Formula & Space group & Functional & E$_{form}$ [eV/atom] \\
\hline
Y$_2$Re$_4$Si$_2$BC & C2/m & DFT-PBE & -0.47 \\
Cd4MgZnSe2Te4 & P3m1 & DFT-PBEsol & -0.53 \\